First-principles data

With GLLB-SC, we obtain for TiZrS4 (space group P3m1) ([11-20] axis strained uniaxially by +1.5%) (remark: doubtful) an electron effective mass of 1.02 m₀.

With revTPSS, we obtain for Zr2Si3C5 (space group R3m) (remark: doubtful) an electron effective mass of 0.68 m₀.

With DFT (PBEsol), we obtain for Sr2MnO4 (space group I4/mmm) ([110] axis strained uniaxially by -2%) an electron effective mass of 0.38 m₀.

With DFT-LDA, we obtain for Sr2HfZrO6 (space group I4/m) an electron effective mass of 0.67 m₀.

Calculations on Li7NbO6 (space group R3) (+2% isotropic strain within the (0001) plane) with DFT (PBE) (remark: doubtful) yield an electron effective mass of 2.62 m₀.

Calculations on NbVO5 (space group Cm) with DFT (PBE) yield an electron effective mass of 1.20 m₀.

With DFT (PBE), we obtain for a two-dimensional structure of BiSbSeTe2 (strained -1.5% along both in-plane axes) an electron effective mass of 0.10 m₀.

With DFT (PBE), we obtain for TiPtS4 (space group P2/m) (remark: doubtful: the gap is so narrow that the bands may be inverted) an electron effective mass of 0.41 m₀.

Calculations on Mg4AsF5 (space group P31m) with DFT (PBEsol) (remark: doubtful: the cell's symmetry or starting geometry may have kept it from a lower structure) yield an electron effective mass of 0.34 m₀.

With DFT (PBE), we obtain for BiScO3 (space group R3m) an electron effective mass of 0.52 m₀.

With r2SCAN meta-GGA, we obtain for Pb6OSe5 (space group C2/m) (remark: doubtful) an electron effective mass of 0.16 m₀.

With DFT-LDA, we obtain for In3Ga2AlN6 (space group Cm) ([001] axis strained uniaxially by +0.5%) an electron effective mass of 0.08 m₀.